Calculated properties

[vdW-DF] AlSc2YN4 in I4/mmm, no. 139 (remark: doubtful: it includes the strain energy of another functional's geometry): formation energy = -1.80 eV/atom